{"compound": "intermetallic TiIr", "space_group": "Cmmm", "method": "r2SCAN", "density [g/cc]": 13.43, "cohesive energy Ec [eV per atom]": 6.86, "total density of states (TDOS) at EF [per eV per atom]": 0.645}
{"compound": "intermetallic Li₄CdGa₂", "space_group": "R3̄m", "method": "r2SCAN", "density [g/cc]": 4.21, "cohesive energy Ec [eV per atom]": 2.16, "total density of states (TDOS) at EF [per eV per atom]": 0.167}
{"compound": "B₃F₁₃O₂", "space_group": "C2", "method": "r2SCAN+rVV10", "density [g/cc]": 2.25, "energy relative to competing phases [meV/atom]": 34, "cohesive energy Ec [eV per atom]": 3.98}
{"compound": "palladium hafnium sulfide Pd₂HfS₆", "space_group": "P3̄m1", "method": "r2SCAN+rVV10", "density [g/cc]": 5.24, "energy relative to competing phases [meV/atom]": 88, "cohesive energy Ec [eV per atom]": 4.53}
{"compound": "LiLuF4", "space_group": "P-42c", "method": "r2SCAN", "density [g/cc]": 6.26, "energy relative to competing phases [meV/atom]": 17, "cohesive energy Ec [eV per atom]": 5.56, "expt.": "LiLuF4 (scheelite, I41/a): density 6.186 g/cm³ (300 K)"}
{"compound": "scandium iron gallium antimonide Sc₆Fe₁₆Ga₇Sb", "space_group": "I4/mmm", "method": "r2SCAN", "density [g/cc]": 6.52, "energy relative to competing phases [meV/atom]": 125, "cohesive energy Ec [eV per atom]": 4.26, "total density of states (TDOS) at EF [per eV per atom]": 0.59}
{"compound": "CoLaO₆PbRu", "space_group": "Pc", "method": "r2SCAN", "density [g/cc]": 8.13, "energy relative to competing phases [meV/atom]": 47, "cohesive energy Ec [eV per atom]": 5.35}
{"compound": "uvarovite (Ca₃Cr₂O₁₂Si₃)", "method": "r2SCAN", "density [g/cc]": 3.85, "energy relative to competing phases [meV/atom]": -27, "cohesive energy Ec [eV per atom]": 6.16, "expt.": "density 3.9 g/cm³ (garnet)"}
{"compound": "In₅S₄Se₂", "space_group": "R3̄m", "method": "r2SCAN", "density [g/cc]": 5.37, "energy relative to competing phases [meV/atom]": 93, "cohesive energy Ec [eV per atom]": 3.26, "total density of states (TDOS) at EF [per eV per atom]": 0.17}
{"compound": "Al₃BeCaLaSi₄", "space_group": "P3m1", "method": "r2SCAN", "density [g/cc]": 3.04, "energy relative to competing phases [meV/atom]": 87, "cohesive energy Ec [eV per atom]": 4.25, "total density of states (TDOS) at EF [per eV per atom]": 0.18}
{"compound": "BiSb₂Te₃", "space_group": "P3̄m1", "method": "r2SCAN+rVV10", "density [g/cc]": 6.95, "energy relative to competing phases [meV/atom]": 7, "cohesive energy Ec [eV per atom]": 2.77, "total density of states (TDOS) at EF [per eV per atom]": 0.01}
{"compound": "NbSbO4", "space_group": "Pna21", "method": "r2SCAN", "density [g/cc]": 5.66, "energy relative to competing phases [meV/atom]": -33, "cohesive energy Ec [eV per atom]": 5.67, "expt.": "density 5.68 g/cm³ (stibiocolumbite)"}